DFT results

According to PBEsol, the close-packed B-type step (triangular microfacet) on the (111) surface of CoSi2 (fluorite structure, unreconstructed, terraces terminated by a complete Si-Co-Si trilayer, single-layer step, from vicinal (331) with terrace width 7.6 Å, third most stable edge termination in PBEsol at mid-range chemical potentials, lowest-coordinated atom 4-fold Co, Si deficit of 1 per period relative to bulk plus terraces, for the 7-fold coordinated Si atom (2.76 Å cutoff)) has an outward relaxation perpendicular to the vicinal surface relative to the bulk-terminated position of -0.05 Å and an average relative bond-length change Δd/d_bulk of 0.6 %.